Calculations on the gas-phase dissociative ionization e⁻ + SnCl2(NEtMe) → SnCl2⁺ + NEtMe + 2 e⁻ with B2GP-PLYP-D3(BJ)//ωB97X-D3(BJ) (remark: not checked against measurements) yield a thermochemical threshold energy at 0 K of 11.04 eV. With CCSD(T) with measured sublimation enthalpies and rev-vdW-DF2's formation energy of the solid, we obtain for the reaction 6 Al(CH3CH(CH2)CH3)3(g) + Ru(C6H6)(chd)(g) → RuAl6(s) + chd(g) + C6H6(g) + 17/2 CH3CH(CH3)CH3(g) + 19/2 CH3C(CH2)CH3(g) + 1/2 H2(g) (chd: 1,3-cyclohexadiene) a reaction enthalpy at 298 K of -2.06 eV. Calculations on a Ga atom (bonded to 4 O at 1.80 to 1.94 Å) in a-InGaZnO4 at a low density of 5.24 g/cm³ (defect-free, melt-quenched sample 1) with r2SCAN (remark: such values missed their lab check; a learned potential made the glass) yield a quadrupole coupling C_Q of ⁷¹Ga of 18.8 MHz and a field-gradient asymmetry η of 0.46. With r2SCAN, we obtain for an interstitial Na atom in amorphous hydrogenated silicon carbonitride, a-SiCN:H, containing 39 at.% H (charge state +1, averaged over cells) (remark: the glass is a bond-switching model) a Bader charge of Na (at the transition state of migration) of 0.91 e, a net spin moment (at the transition state of migration) of 0 μB, a distance from Na to its nearest atom (at the transition state of migration) of 2.29 Å and a strain energy of the glass (at the transition state of migration) of 0.38 eV. Calculations on the third transition state in the aqueous oxidation of the Si-H bond of Si(NH2)3-H (a cluster model of hydrogen-rich nitride or polysilazane) by H2O2 (3 further explicit waters, etchant at 1 mol/L, multistep oxidation; at this point: Si-O forms) with ωB97M-V/SMD//B3LYP-D4 yield a Si-H Wiberg bond order (bond to the leaving group) of 0.79, an intrinsic atomic orbital charge on the central Si of 1.47 e, an intrinsic atomic orbital charge on the leaving H of -0.25 e and a Si-O Wiberg bond order (forming bond) of 0.19. Calculations on a C atom (bonded to 3 H and C) of intact adsorbed BuNH2 on Ru(0001)-p(2×2)-O (θ = 1/4, hcp sites) (surface concentration Γ = 0.99 nm⁻²) with r²SCAN ΔSCF on r²SCAN+rVV10 geometries (remark: not checked against measurements; the hole is probably overscreened in this small cell) yield a core-level C 1s binding-energy shift (relative to C bonded to 3 H and C in gaseous BuNH2, after adding the adsorbate-free surface's work function) of -0.70 eV and a final-state (screening) part of the C 1s shift (relative to C bonded to 3 H and C in gaseous BuNH2, after adding the adsorbate-free surface's work function) of -1.55 eV. Calculations on the reaction [C2H3O2]* + MoO2Cl2 → Cl* + [C2H3O2]MoO2Cl* at a full inhibitor layer of acetic acid (bound by AcOH + OH* → C2H3O2* + H2O; 5.7 per nm²) on OH-covered wurtzite CoO(0001) (5.7 bridging OH/nm²) as a model for the native oxide on Co (at a gas pressure of 10 Pa, in a 1.40 nm² simulation cell) with transition-state theory on optB88-vdW//r²SCAN+rVV10 (remark: not checked against measurements; from a constrained structure, not a true saddle; in the adsorbed product the ligand only bridges to the surface; this method nearly closes the oxide's gap; with estimated vibrations) yield a log10 of the reverse rate constant in s⁻¹ (400 °C) of 10.3. With ωB97M-V//ωB97X-D3(BJ), we obtain for the metathesis reaction PtF6 + Al(CH3)3 → Pt(CH3)F5 + Al(CH3)2F in the gas phase (remark: not checked against measurements; a species has a lower, rearranged form; strong spin-orbit coupling is left out; a species is a high-lying triplet, not what would really form) a reaction enthalpy at 298 K of -314.6 kJ/mol, a Gibbs energy of reaction at 100 °C and 1 bar of -333.5 kJ/mol, a Gibbs energy of reaction at 200 °C and 1 bar of -338.4 kJ/mol, a Gibbs energy of reaction at 300 °C and 1 bar of -343.2 kJ/mol and a Gibbs energy of reaction at 400 °C and 1 bar of -348.0 kJ/mol. Calculations on V_Ti-mediated Si_Ti diffusion in anatase titanium dioxide (path: the lowest for long-range travel along one line, charge -4) with PBEsol (remark: a rival form or path lies close; not checked against measurements) yield a migration volume (positive if pressure raises the barrier) of 3.1 Å³, a slope of the migration barrier with tensile biaxial strain in the (001) plane of 184 meV/%, a slope of the migration barrier with tensile strain under uniaxial stress along [100] (minimum over orientations) of 62 meV/% and a slope of the migration barrier with tensile strain under uniaxial stress along [100] (maximum over orientations) of 91 meV/%. Calculations on rutile-phase TiO2 doped substitutionally with 1 Ga in place of Ti and interstitially with 1 H per 8 formula units (lowest-energy ordering found, stress-free lattice, symmetry P1, ideal rutile axes chosen so that a ≤ b, single domain, mechanically clamped response at 0 K) with r²SCAN+rVV10 with PBEsol's Born charges and ε∞ (remark: this method missed its lab check; the cell is polar, so this may be a frozen ferroelectric's response; undoped rutile TiO2 comes out much too soft) yield a mean static permittivity of 132, a static permittivity along a of 119, a static permittivity along b of 133 and a static permittivity along c of 143. With HSE06 on r²SCAN+rVV10 geometries, we obtain for polar orthorhombic (Pca21) ZrO2 with Y on 12.5% of the cation sites and compensating vacancies on 3.12% of the O sites, with the dopants filling adjacent cation planes in turn, normal to the polar phase's a axis (stress-free, Zr28Y4O62 cell, uniform polarization reversal with the polar and spacer layers swapping roles) (remark: the polar phase is strongly distorted) a calculated band gap (at the transition state) of 4.74 eV. Calculations on an O atom (bonded to 1 Ga and 3 Zn; to 1 Ga and 2 Zn without the defect; 3.55 Å from the defect) at an O vacancy (charge +2; the missing O was bonded to 1 In, 1 Ga and 2 Zn; nearest metals Zn at 1.8 Å, In at 2.1 Å, Zn at 2.5 Å, Ga at 2.7 Å and Zn at 3.1 Å) in amorphous mixed oxide of indium, gallium and zinc in the atomic proportions 2:1:3 with HSE06 on r²SCAN geometries (remark: such values missed their lab check; a learned potential made the glass; includes a lasting rearrangement of the glass) yield a quadrupole coupling C_Q of ¹⁷O of 2.58 MHz. With harmonic transition-state theory on rev-vdW-DF2, we obtain for the reaction CHCHCHCCH* → CHCHCHC* + CH* on Si-terminated CoSi2(111) (remark: this method missed its lab check on barriers; the surface itself rearranges) a log10 of the forward rate constant in s⁻¹ (200 °C) of -8.5, a log10 of the forward rate constant in s⁻¹ (300 °C) of -4.7, a log10 of the forward rate constant in s⁻¹ (400 °C) of -2.0 and a log10 of the backward rate constant in s⁻¹ (300 °C, per site at unit coverages) of 7.9. Calculations on the reaction Rh(MeCp)(chd)(g) + 6 (CH3)2NNH2(g) → Rh(s) + C6H6(g) + 6 CH3NCH2(g) + 6 HCN(g) + 21/2 H2(g) (chd: 1,3-cyclohexadiene) with ωB97M-V with measured sublimation enthalpies (remark: this method missed its lab check) yield a reaction enthalpy at 298 K of 7.57 eV. Calculations on an O atom (bonded to 1 In and 2 Ga; 3.02 Å from the defect) at an O vacancy (charge 0; the missing O was bonded to 2 In and 1 Ga; nearest metals Ga at 1.7 Å, In at 1.9 Å, In at 2.0 Å, Ga at 3.7 Å and In at 3.7 Å) in amorphous In-Ga oxide (In:Ga = 1:1) with HSE06 on r²SCAN geometries (remark: such values missed their lab check; a learned potential made the glass; the structure isn't a minimum in HSE06) yield a quadrupole coupling C_Q of ¹⁷O of 6.09 MHz. Calculations on gaseous Ti(NEtMe)3⁻ (triplet, anion of: tris(ethylmethylamido)titanium) with r²SCAN-D4//ωB97X-D3(BJ) (remark: the singlet is spin-contaminated, so the true gap is probably about twice this) yield an electronic energy of the singlet relative to the triplet of 0.15 eV.